crystal	symmetry	system	functional	remark	result
Ru(CH2CHCHCH2)(CO)3(a) → Ru(CH2CHCHCH2)(CO)2(a) + CO(a) on oxygen-precovered ruthenium (0001) at 10.1 O nm⁻²	-	lateral cell area: 1.59 nm²	harmonic transition-state theory on RPBE//rev-vdW-DF2	the barrier may be too high, as the path starts above the reactants' lowest state; the saddle has no imaginary mode on a rigid slab; may be too fast, as any rise to the separated fragments isn't counted	log10 of the reactive sticking probability at 300 °C, assuming no blocking by the layer -20.9
zircon (ZrSiO4)	-	aluminum substituting for silicon complexed with phosphorus substituting for silicon, charge +1, spin 1/2, about Cs symmetry, nucleus: Zr with 8 O at 2.12 to 2.34 Å, 2.34 Å from the atom with the most spin	r2SCAN on HSE06 geometries	-	⁹¹Zr nuclear quadrupole coupling constant (NQCC) -17.3 MHz; net spin within the atom's Voronoi cell -0.011 electrons
amorphous multicomponent oxide with In, Ga and Zn cations in a mole ratio of 1:1:2	-	O atom (bonded to 1 In and 3 Zn; 2.73 Å from the defect) at an O vacancy holding one H (charge -1; as H on metal; the missing O was bonded to 1 Ga and 2 Zn; nearest metals Zn at 1.6 Å, Ga at 1.7 Å, Zn at 2.1 Å, Zn at 3.2 Å and Ga at 3.3 Å)	r2SCAN	such values missed their lab check; a learned potential made the glass; it may ionize in a larger cell; metals trap two of the electrons, and in HSE06 such forms are almost never as stable as charge +1	¹⁷O quadrupolar coupling constant C_Q 3.52 MHz; quadrupole asymmetry parameter η 0.76
monoclinic ZrO2	No. 14	strontium substituting for zirconium complexed with a vacancy on the oxygen sublattice, charge -1, spin 1/2, on the O site with 3 Zr at a mean 2.09 Å, about C1 symmetry, nucleus: Zr with 7 O at 2.04 to 2.29 Å, 3.53 Å from the atom with the most spin	HSE06	hardly checked against measurements for such a metal; much of the isotropic part may be the PAW potential's error; the isotropic part is numerically unsure by about 3 MHz; the orbital term is left out, and may be large; the isotropic part lacks core polarization	smallest-magnitude principal value of the ⁹¹Zr hyperfine tensor -8.23 MHz; intermediate-magnitude principal value of the ⁹¹Zr hyperfine tensor -8.91 MHz; ⁹¹Zr principal hyperfine coupling constant of largest magnitude -10.6 MHz
slab model of the orthorhombic Pca21 HfO2 (100) surface (free-standing, 6 cation layers)	-	polar axis: c, adsorbed HCl: 2 per face, cell area: 25 Å²	r2SCAN on r2SCAN+rVV10 geometries	not checked against measurements; the bare film is only metastable	binding energy per adsorbed HCl relative to the pristine film (negative for favorable binding) -1.313 eV
amorphous multicomponent oxide with In, Ga and Zn cations in a mole ratio of 2:1:3	-	O atom (bonded to 1 In and 2 Zn; 3.71 Å from the defect) at interstitial H (charge -1; as a hydroxyl; nearest metals Zn at 2.4 Å, Ga at 2.4 Å, Zn at 2.4 Å, Zn at 2.7 Å and Ga at 3.1 Å)	r2SCAN	not checked against measurements; a learned potential made the glass; it may ionize in a larger cell; metals trap two of the electrons, and in HSE06 such forms are almost never as stable as charge +1; without the cell's charged background, about 0.2 eV higher per unit of positive charge; with the core hole its sign may differ	initial-state O 1s core-level binding energy shift relative to the O average in the defect-free film -0.32 eV; ΔEB(O 1s, initial state) with respect to the same site in the defect-free cell -0.12 eV
a 6-atom Sn cluster on Si(100)-(2×1), with one H on each dimer atom	-	lowest form found, unreacted with the surface	rev-vdW-DF2	the same calculation in r2SCAN+rVV10 missed its lab check; includes a change of depth between the clusters; rests on an intact structure that is metastable against reacting with the surface	binding energy relative to separate adsorbed clusters of 4 and 2 atoms (positive if bound) 2.83 eV
bare W(110)	-	surface W atom (bonded to 10 W, and to Se of the adsorbate; level with the adsorbate-free surface's top heavy atom; one of 3 alike) beside reacted H2Se (split into Se (on W) and 2 × H (on W)), coverage 0.88 per nm²	r2SCAN on r2SCAN+rVV10 geometries	other products may be lower	ground-state Bader charge of W 0.11 e; Q_Bader of W (final state, incl. core-hole charge) -0.48 e; max–min spread in initial-state W 4f7/2 chemical shifts among like atoms 0.11 eV
H2 adsorbate on Mo(321) precovered with acetylacetonate (acac) at an areal density of 2.4 nm⁻²	-	1.67 nm² cell, acac: acetylacetonate	RPBE//rev-vdW-DF2	the same calculation in rev-vdW-DF2 missed its lab check on clean surfaces; it may split as it lands; the clean surface's cell may differ in width	adsorption energy relative to that on the clean surface (positive = destabilized) 0.16 eV
initial complex of Ta(CH3)2F3 with Al(CH3)3 on the gas-phase ligand-exchange pathway to Ta(CH3)3F2 + Al(CH3)2F	-	total electron spin 0	ωB97X-D3(BJ)	-	Ta–F distance (bond broken in the reaction) 1.96 angstrom; MBO of the Ta–F bond that breaks in the reaction 0.72; Al–C distance (bond broken in the reaction) 1.98 angstrom; MBO of the Al–C bond that breaks in the reaction 1.02; separation of the tantalum and carbon atoms between which the reaction forms a bond 3.93 angstrom; Mayer bond index of the Ta-C bond that the reaction creates 0.03
Pt diffusion in fcc Rh (bulk)	-	-	PBEsol	the same calculation in r2SCAN missed its lab check	sum of migration energy and any defect formation energy 3.98 eV
tetragonal rutile SnO2	-	indium substituting for tin complexed with hydrogen at an interstitial site, charge +1, spin 1/2, about C1 symmetry, nucleus: In with 6 O at 2.06 to 2.31 Å, part of the defect, 2.3 Å from the atom with the most spin	PBEsol on HSE06 geometries	the isotropic part lacks core polarization	Fermi contact hyperfine parameter a of ¹¹⁵In -54.1 MHz; b(¹¹⁵In) (A∥ = a + 2b) -1.19 MHz